Computed values

With ωB97X-D3(BJ), we obtain for gaseous TiI4⁺ (doublet, cation of: titanium tetraiodide) a shortest Ti–I bond length (central atom to ligand) of 2.439 Å, a longest center-to-ligand Ti–I distance of 2.555 Å, a smallest I–Ti–I bond angle of 78 ° and a largest iodine–titanium–iodine bond angle of 115 °.